monoclinic RhCu₅ [C2/m], (010)-oriented surface, film thickness 3.6 Å | r2SCAN+SOC | work function φ: 4.8 eV
trigonal Pd₇Cu₄Ga [P3̄m1], (101̄0)-oriented surface, film thickness 7.3 Å | GAM | work function φ: 4.7 eV
monoclinic Ta₅Pt [C2/m], (110)-oriented surface, film thickness 6.3 Å | r2SCAN+SOC | work function φ: 3.9 eV
Sr₂Ag₂Ge, (010)-oriented film, ≈12-Å-thick layer with the outermost Ag substituted by Zn, indices in the ordered crystal's lattice basis | DFT (PBEsol) | work function φ: 2.9 eV
tetragonal Mg₈Bi [I4/mmm], (100)-oriented surface, film thickness 19.4 Å | hybrid DFT (HSE06) | work function φ: 3.4 eV
orthorhombic Ca₃Al₂Si₂ [Immm], (010)-oriented surface, film thickness 4.5 Å | hybrid DFT (HSE06) | work function φ: 2.8 eV
tetragonal Ca₂Mg₃Y [P4/mmm], (110)-oriented surface, film thickness 5.4 Å | hybrid DFT (HSE06) | work function φ: 3.2 eV
tetragonal SrAg₃Ga [I4mm], (100)-oriented surface, film thickness 4.7 Å | DFT (r2SCAN) | work function φ: 3.4 eV
ScAg8Zn2, (110) film, about 8 Å thick (on the ordered crystal's own axes), with Au for the outermost Ag | rev-vdW-DF2 | work function φ: 4.8 eV
RuRh2NiAl4 [P4mm], (110) surface, 10.5 Å film | SG4 | work function φ: 4.8 eV
tetragonal NbAu₄ [I4/m], (101)-oriented surface, film thickness 10.5 Å | WC | work function φ: 5.1 eV
tetragonal Ti₂CoCu [P4mm], (110)-oriented surface, film thickness 6.4 Å | DFT (r2SCAN) | work function φ: 4.3 eV